Simulation summary

[ωB97X-D3(BJ)] Ti(CH3)Cl3 + SiH2Cl2 → TiHCl3 + SiHCl2CH3 (gas-phase ligand exchange): reaction entropy at 298 K and 1 bar = 4.6 J/(mol K), zero-point contribution to the reaction enthalpy = 0.5 kJ/mol
[ωB97X-D3(BJ)] the gas-phase ligand exchange Ti(CH3)2Cp2 + AlCl3 → Ti(CH3)Cp2Cl + Al(CH3)Cl2: reaction entropy at 298 K and 1 bar = 21.0 J/(mol K), zero-point contribution to the reaction enthalpy = 1.2 kJ/mol
[ωB97X-D3(BJ)] gas-phase protolysis TaH3Cp2 + CH3OH → TaH3(CH3O)Cp + CpH: reaction entropy at 298 K and 1 bar = 43.0 J/(mol K), zero-point contribution to the reaction enthalpy = -8.3 kJ/mol
[ωB97X-D3(BJ)] RuCl4 + AlI3 → RuCl3I + AlClI2 (gas-phase ligand exchange) (remark: a ground state's spin is unsure): reaction entropy at 298 K and 1 bar = 19.0 J/(mol K), zero-point contribution to the reaction enthalpy = 0.3 kJ/mol